Nb3W2Mo (P2/m), +0.75% uniaxial strain along [001]; TM; electronic DOS in a window of about ±0.2 eV centered on the Fermi energy 0.659 states/eV per atom
LaCo2PbSi (No. 107); HSE06; electronic DOS in a window of about ±0.2 eV centered on the Fermi energy 0.313 states/eV per atom
Sc3As2S (No. 164); mBEEF; electronic DOS in a window of about ±0.2 eV centered on the Fermi energy 0.303 states/eV per atom
Hf2Nb3N4 (P-3m1); HSE06; electronic DOS in a window of about ±0.2 eV centered on the Fermi energy 0.265 states/eV per atom